First-principles data

At the rev-vdW-DF2 level, the lanthanum indium telluride La4InTe3 (I4/mmm, #139) shows a N(E) within ~0.4 eV of EF of 0.441 states/eV per atom.